First-principles data

formula	case	theory	remark	result
a-SiO₂ (4.1 OH/nm²)	reaction O-H* + HfCp(NMe2)3 → O-Hf(C5H5)(NMe2)2* + HNMe2 (HfCp(NMe2)3 = (cyclopentadienyl)tris(dimethylamido)hafnium) at a full inhibitor layer of benzotriazole (bound by benzotriazole + OH* → C6H4N3* + H2O; 2.1 per nm²), less one molecule per cell,, 1.45 nm² surface unit cell	optB88-vdW//r2SCAN+rVV10	not checked against measurements; from a constrained structure, not a true saddle; one patch of a glass that a learned potential made; the reference layer relaxed to a lower form; the slab has a lower form	transition-state energy (relative to the separated reactants) -1.27 eV; shift of the transition-state energy by the inhibitor (inhibited less uninhibited surface, each at its best site) 0.63 eV
a-Al₂O₃ (7.2 OH/nm²)	reaction O-H* + MoOF4 → O-MoOF3* + HF at a full inhibitor layer of bis(dimethylamino)dimethylsilane (bound by SiMe2(NMe2)2 + H* → SiC4H12N* + C2H7N; 1.8 per nm²), 1.11 nm² surface unit cell	optB88-vdW//r2SCAN+rVV10	not checked against measurements; a higher saddle may lie on the way; one patch of a glass that a learned potential made; the slab has a lower form	transition-state energy (relative to the separated reactants) -0.93 eV; activation barrier (from the adsorbed state) 0.41 eV; shift of the transition-state energy by the inhibitor (inhibited less uninhibited surface, each at its best site) 0.28 eV